DFT results

Compound  Symmetry  System  Method  Remark  Defect formation energy [eV]
monoclinic ordered Hg0.375Zn0.625S0.125Se0.875  Pm, #6  neutral zinc monovacancy (VZn) (site 4 of 5), 32-atom supercell, referenced to the pure elements  hybrid DFT (HSE06)  doubtful: it includes the strain energy of another functional's geometry  4.10
orthorhombic ordered W0.75Mo1.25N  Pmm2, #25  neutral tungsten monovacancy (VW) (site 1 of 3), 24-atom supercell, referenced to the pure elements  DFT (r2SCAN)  -  0.57
triclinic AgH2SO5  P-1, #2  neutral hydrogen monovacancy (VH) (site 1 of 2), 36-atom supercell, referenced to the pure elements  r²SCAN+D3(BJ)-ATM  -  2.04
tetragonal Ag15InSn4  P4/mmm, #123  neutral indium interstitial (In_i), 40-atom supercell, referenced to the pure elements  SevenNet-l3i5 (machine-learned potential)  doubtful: the cell, or its vacuum, may be too small for this result  1.75
Ta2W2S7Te  P3m1  neutral Te-on-S antisite (site 3 of 7), 36-atom cell, from the pure elements  r²SCAN+D3(BJ)+SOC  -  1.29
rhombohedral Sc2AuAl3  R-3m, #166  neutral aluminum antisite on the scandium site (AlSc), 24-atom supercell, referenced to the pure elements  DFT-PBEsol  -  1.62
monoclinic Hf4Zr2CN5  C2/m, #12  neutral nitrogen monovacancy (VN) (site 3 of 3), 36-atom supercell, referenced to the pure elements  DFT (r2SCAN)  doubtful  3.52
orthorhombic ordered In0.375Ga0.25Al0.375N  Cmm2, #35  neutral gallium monovacancy (VGa) (site 1 of 2), 32-atom supercell, referenced to the pure elements  MACE-MPA-0 (machine-learned potential)  doubtful: the cell, or its vacuum, may be too small for this result  5.42
Pt3TeS5  -  neutral S vacancy (site 5 of 5) in a sheet, 27-atom cell, from the pure elements  DFT-PBEsol  -  2.31
tetragonal AgSn2  I4/mmm, #139  neutral interstitial carbon (C_i), Ag-rich environment, 27 atoms per supercell  PET-OMat-S (machine-learned potential)  -  3.27
La2Ag3CuSn4  P-4m2  neutral Ag-on-Sn antisite (site 2 of 3), 30-atom cell, from the pure elements  PET-MAD-S 1.6 (machine-learned potential)  -  0.15
orthorhombic Ca5Ga3  Fmmm, #69  neutral calcium antisite on the gallium site (CaGa) (site 2 of 3), Ga-rich environment, 32 atoms per supercell  DFT-PBEsol  -  2.59
Li2SnI4  P-1  neutral Li interstitial, 35-atom cell, from the pure elements  DFT-PBEsol  doubtful  -0.46
B2 YIn  -  neutral yttrium antisite on the indium site (YIn), Y-rich environment, 32 atoms per supercell  MACE-MPA-0 (machine-learned potential)  -  0.22
rhombohedral KNa2Au3P2  R-3m, #166  neutral sodium monovacancy (VNa), 32-atom supercell, referenced to the pure elements  hybrid DFT (HSE06)  doubtful: it includes the strain energy of another functional's geometry  1.83
monoclinic MgZnGe3O8  Cm, #8  neutral interstitial hydrogen (H_i), 26-atom supercell, referenced to the pure elements  DFT (r2SCAN)  -  2.08